First-principles data

PBE+D3(BJ) predicts that GaAl2B3N6 (space group Cm) (+0.75% uniaxial strain along [010]) has a longest B bond length in the first coordination shell of 1.563 angstrom and a mean transverse strain ε_trans of -0.082 %. GGA-PBEsol gives In2BSbAs2 (space group Imm2) (-0.75% biaxial strain in the (001) plane) a longest B bond length in the first coordination shell of 2.071 angstrom and a perpendicular strain ε⊥ along the (001) normal of 0.662 %. LDA predicts that FeNiB2 (space group Pmn2_1) (biaxial ε∥ = +1%, (001) plane) has a longest B bond length in the first coordination shell of 2.179 angstrom and a perpendicular strain ε⊥ along the (001) normal of -0.803 %. GGA-PBEsol gives FeCo2NiB2 (space group Fmm2) (biaxial ε∥ = -3%, (100) plane) a longest B bond length in the first coordination shell of 2.155 angstrom and a perpendicular strain ε⊥ along the (100) normal of 3.596 %.